DFT results

Task: estimate the DFT-LDA result for Al3PAsSb in P3m1, No. 156.
Answer: volume 23.4 Å³ per atom